Calculated properties

r2SCAN+SOC predicts that TaW2Mo [Imm2] has a density of states within about 0.2 eV of the Fermi level of 0.356 states/eV per atom and a mean Fermi velocity of 7.567 10⁵ m/s. r²SCAN gives Ag replacing Cd in tetragonal CdS4Yb2 [I4_1/amd] (sublattice concentration 1/4) a density of states within about 0.4 eV of the Fermi level of 2.997 states/eV per atom.